Formula	System	Theory	Remark	Zr 3d binding energy shift with respect to the pristine bulk [eV]
baddeleyite (zirconium(IV) oxide)	N_O defect, charge -1, on the O site with 4 Zr at 2.15 to 2.27 Å, atom: Zr with 6 O at 2.07 to 2.28 Å and 1 N at 2.13 Å, 2.1 Å from the defect	HSE06 ΔSCF on r2SCAN geometries	such values missed their lab check, which had only other elements	-0.69